First-principles data

| formula | space group | theory | theoretical electronic band gap [eV] | observed |
|---|---|---|---|---|
| monoclinic Y2S3 | C2/m | HSE06 hybrid DFT | 2.60 | Y2S3 (monoclinic, P21/m): band gap = 2.58 eV |